Computed values

[PBEsol] Sn4As3Se [I4/mmm]: shear modulus = 32 GPa, Young's modulus = 83 GPa
[r²SCAN] AgMgF5 [P-1]: shear modulus = 23 GPa, Young's modulus = 58 GPa
[r2SCAN+U] Na2CuTiO4 [C2/m]: shear modulus = 69 GPa, Young's modulus = 172 GPa
[r²SCAN] Ta3SiO6 [R-3m]: shear modulus = 74 GPa, Young's modulus = 192 GPa
[r²SCAN] Gd2HfO5 [Cmcm]: shear modulus = 45 GPa, Young's modulus = 122 GPa
[r2SCAN+rVV10] TlAgBi2Se4 [R-3m]: shear modulus = 18 GPa, Young's modulus = 48 GPa
[r²SCAN] NaSnCl3 [R3c]: shear modulus = 4 GPa, Young's modulus = 11 GPa
[r²SCAN] AlBP2 [I-42d]: shear modulus = 85 GPa, Young's modulus = 206 GPa
[r2SCAN+rVV10] CdAs2 [P41212]: shear modulus = 22 GPa, Young's modulus = 58 GPa
[r2SCAN+U] CaMnO3 (calcium manganite) [Cmcm]: shear modulus = 113 GPa, Young's modulus = 279 GPa
[r2SCAN+U] gamma-lithium iron(III) oxide: shear modulus = 90 GPa, Young's modulus = 223 GPa
[r2SCAN+rVV10] ordered W0.5Mo0.5O3 [Pm]: shear modulus = 55 GPa, Young's modulus = 131 GPa
[r²SCAN] SrSnN2 [R-3m]: shear modulus = 80 GPa, Young's modulus = 202 GPa
[r²SCAN] SnGeSi4 [P2/m]: shear modulus = 51 GPa, Young's modulus = 125 GPa
[r2SCAN+U] GdBiTi2O7 [P2_1]: shear modulus = 74 GPa, Young's modulus = 191 GPa
[r2SCAN+rVV10] MgBeTeS [R3m]: shear modulus = 26 GPa, Young's modulus = 69 GPa